First-principles data

Compound, Space group, System, Functional, Remark, Result
(CH3)2NNH2 adsorbed on Ru(0001) precovered with 1.9 chd per nm², -, "1.59 nm² cell, chd: 1,3-cyclohexadiene", r²SCAN+rVV10//rev-vdW-DF2, the same calculation in rev-vdW-DF2 missed its lab check on clean surfaces; the clean surface's cell may differ in width, "E_ads − E_ads(clean surface), positive if weaker 0.69 eV"
amorphous In-Zn oxide (In:Zn = 1:1), -, "13 O atoms (those within 4 Å of the defect) at an O vacancy (charge 0; the missing O was bonded to 1 In and 3 Zn; nearest metals In at 1.5 Å, Zn at 1.9 Å, Zn at 2.2 Å, Zn at 2.9 Å and Zn at 3.3 Å)", DFT-r2SCAN, not checked against measurements; a learned potential made the glass, site-averaged initial-state O 1s CLBE shift relative to the same sites without the defect -0.05 eV
single Pd adatom on bare rutile TiO2(110), -, non-reacted adsorption configuration, HSE06+D3(BJ)//r²SCAN+rVV10, the same calculation in r2SCAN+rVV10 missed its lab check; depends on the slab's thickness, energy released on adsorbing a free atom from vacuum (positive if exothermic) 1.61 eV
m-zirconium(IV) oxide, -, "defect pair of a La-for-Zr substitution and an O vacancy, ground-state configuration in each charge state", DD-r²SCAN, not checked against measurements, acceptor level (0/-1) above E_v 5.01 eV; linear pressure coefficient of ε(0/-1) − E_VBM 15 meV/GPa; pressure coefficient of E_C − ε(0/-1) -13 meV/GPa
the reaction Al(CH3CH(CH2)CH3)(EtCp)* → Al(EtCp)* + CH3CH(CH2)CH3* on Al-terminated Ni2Al3(10-11), -, -, optB88-vdW//rev-vdW-DF2, "this method puts whole depositions too far uphill; an adsorbate's ring lies on the surface, and has nearly left its metal", "energy change of the surface reaction, each species adsorbed on its own -0.33 eV"
Sb_Zr in a-Zr41Si11N48, -, averaged over the different sites, RPBE on r²SCAN geometries, not checked against measurements; a learned potential made the glass; some hops differ from the host atom's; only 2 sites gave a value; sites were chosen for an easy hop of the host's atom, "dopant–vacancy pair binding energy, adjacent Zr vacancy, positive if attractive -0.57 eV; E_a(vacancy hop) − E_a(Zr self-hop), from barrier difference minus vacancy binding -1.18 eV"
silyl-transfer reaction HfF4 + Si2Cl6 → Hf(SiCl3)F3 + SiCl3F in the gas phase, -, -, PBE0-D3(BJ)//ωB97X-D3(BJ), not checked against measurements; an atom bridges the metal and another atom in the product, reaction enthalpy ΔH_r (298 K) 80.8 kJ mol⁻¹
aqueous etch step in which H3PO4 plus H3O⁺ breaks the Si-O bond of Si(OH)F2-OH, -, "with 3 extra water molecules treated explicitly, 1 mol L⁻¹ preassembled etchant, via an associative pathway", ωB97M-V/SMD//B3LYP-D4, this method missed its lab check, "G_rel of the product complex (25 °C, reference: infinitely separated reactants) 31.2 kJ mol⁻¹"
amorphous In-Ga-O with In:Ga = 2:1, -, "O atom (bonded to 2 In and 1 Ga at 1.81 to 2.17 Å), defect-free quenched configuration #6", LAK on r²SCAN geometries, such values missed their lab check; a learned potential made the glass, electric quadrupole coupling constant C_Q of the O-17 nucleus 5.58 MHz
AbBcBbA BcCaCcB to AbBcBbA CaAbAaC sliding transition of a parallel WSi2N4 bilayer, -, "under +2% biaxial strain, stacking listed bottom to top, anions in uppercase", optB86b-vdW, not checked against measurements, "shear-type domain boundary energy (Frenkel-Kontorova) 1.649 eV/nm; γ_DW (tensile, Frenkel-Kontorova) 2.687 eV/nm; width of a tensile domain wall in the Frenkel–Kontorova model 11.07 nm"
bare Pt(111) surface, -, "N atom (in C6H18N3Si; bonded to 2 C and Si) of reacted SiH(NMe2)3 (split into C6H18N3Si (on Pt) and H (on Pt)), areal coverage of 0.94 per square nanometer", r²SCAN on r²SCAN+rVV10 geometries, other products may be lower; the hole is probably overscreened in this small cell, "Q_Bader of N (final state, incl. core-hole charge) -1.32 e; adsorbate's uptake of Bader electrons in response to core ionisation (overstates the charge transfer) 0.65"
layered hexagonal (held flat) AlN with O on 6.25% of anion sites and compensating vacancies on 2.08% of cation sites, -, "clamped to the wurtzite phase's (0001) plane at -1% biaxial strain, Al47N45O3 cell", DFT (LDA), not checked against measurements, unit-cell edge length a 3.058 Å; c-axis length 4.384 Å
reaction Ta((CH3)3CN)(N(CH3)2)(NH2)* → Ta((CH3)3CN)(HN(CH3)2)(NH)* on N-terminated ε-TaN(10-11), -, -, r²SCAN+rVV10//rev-vdW-DF2, this method puts whole depositions too far uphill, "energy change of the surface reaction, each species adsorbed on its own 0.13 eV"
beta-trisilicon tetranitride, -, "defect pair of a P-for-Si substitution and a Ti-for-Si substitution, charge -2, C1 symmetry, local vibrational mode: the only one found about its light atoms, mostly of atoms other than the defect's P, in a phonon gap", HSE06 at r²SCAN's lattice, "its lab check passed, but had no case like this", wave number within the harmonic approximation 807 cm⁻¹
reaction Rh(MeCp)* + O* → Rh* + cyclo[C(CH3)(O)CHCHCHCH]* on Rh(100), -, -, r²SCAN+rVV10//rev-vdW-DF2, "the same calculation in rev-vdW-DF2 missed its lab check; a ligand is bound by another atom than usual; an adsorbate's ring lies on the surface, and has nearly left its metal; the saddle is only one stage's, and another may be higher; DFT didn't follow the whole path", activation barrier with respect to the separately adsorbed reactants 2.06 eV
amorphous Ga-Zn-O with Ga:Zn = 1:2, -, "Zn atom (bonded to 4 O at 1.93 to 2.08 Å), defect-free quenched configuration #5", LAK on r²SCAN geometries, such values missed their lab check; a learned potential made the glass, ⁶⁷Zn quadrupolar coupling constant C_Q 26.0 MHz
amorphous ZrO2 sandwiched between TiN(001) electrodes with 5.2 additional O atoms/nm², -, O atom (bonded to 1 Ti at 1.87 Å and 2 Zr at 2.12 to 2.22 Å; 2.8 Å from the defect's centre; 1.9 Å into the amorphous ZrO2 from the electrode's outer plane) at F on O's site (1.9 Å into the amorphous ZrO2 from the electrode's outer plane) in a stack, PBEsol ΔSCF on r²SCAN geometries, atoms' shifts narrowly missed their lab check; one small model of the interface; the oxide's binding energies are probably too high, Fermi-level-referenced O 1s binding energy (calibrated with one measured line) 530.13 eV
4H-SiC (P63mc) with Pb on 1.56% of the Si sites (7.6×10²⁰ cm⁻³), -, "periodic array of neutral dopants, site beside 4 C (hexagonal), at the undoped r2SCAN lattice, site symmetry 3m, no spin-orbit coupling", TASK on r²SCAN geometries, "not checked against measurements; another form is close in energy, and other methods may prefer it", "dopant scattering strength for electrons 0.00 eV from the band edge at scattering vector 1.18 Å⁻¹, as rms matrix element times cell volume 19 eV Å³"
Os2Al3, #139, "free-standing [100] nanowire (d = 1.34 nm), 32 atoms per unit cell, composition Al19Os13, T = 300 K, transport along the wire axis", PBEsol + non-self-consistent spin-orbit coupling on rescaled r²SCAN geometries, "not checked against measurements; functionals differ widely on its moments; its moments gain little, and may vanish with more k-points", ballistic Landauer conductance 10.6 G₀; specific ballistic conductance G_b/A 0.585 ×10¹⁵ S/m²; area-normalized ballistic conductance relative to bulk 1.03; σ/σ_bulk (same constant τ) 0.854
gas-phase ion-pair formation e⁻ + SeMe(NEt2) → Se(NEt2)⁺ + CH3⁻ + e⁻, -, -, ωB97M-V//ωB97X-D3(BJ), not checked against measurements, thermodynamic energy threshold E_thr at 0 K 9.67 eV
near-interface H interstitial in the nitrided SiO2/4H-SiC(11-20) stack, -, "site in a-SiO2 at 1.4 Å from interface no. 1, bound to 1 N in the +1 state and to 1 Si in the -1 state", TASK, "one site in one model; one charge is only metastable; the H stays a proton, with its electrons on the stack's own atoms; its depth differs with its charge; the same calculation in HSE06 missed its lab check", thermodynamic transition level ε(+1/0) relative to the 4H-SiC valence band maximum 3.60 eV
cubic indium monophosphide, #216, "In antisite on the P site, charge +2, spin 1, about C3v symmetry, nucleus: P with 4 In at 2.55 to 2.56 Å, 8.15 Å from the atom with the most spin, mean of 3 alike", PBEsol on HSE06 geometries, the ground state is unsure; the isotropic part lacks core polarization; in a test radical the isotropic part was over 25% off the all-electron value, isotropic component of the phosphorus-31 hyperfine tensor 8.21 MHz; b(³¹P) (A∥ = a + 2b) 2.31 MHz
NH2 adsorbate on the Ir(211) slab with a pre-existing adlayer of 1.6 Cp rings/nm², -, 1.82 nm² surface supercell, r²SCAN+rVV10//rev-vdW-DF2, the same calculation in rev-vdW-DF2 missed its lab check on clean surfaces, E_form using NH3 gas and H2 gas as references -1.23 eV
titanium disilicide, #70, "Ca diffusing by the vacancy mechanism, at a Si lattice site with a paired Si vacancy, cell axes ordered a < b < c, rich limits bounded by the pure elements or by spontaneously forming vacancies, no competing compounds included", optB86b-vdW on r²SCAN geometries, the same calculation in r2SCAN missed its lab check; diffusion in real samples may be far faster, "activation energy of diffusion with equilibrium vacancies, Ti-rich 2.05 eV; activation energy of diffusion with equilibrium vacancies, Si-rich 2.88 eV"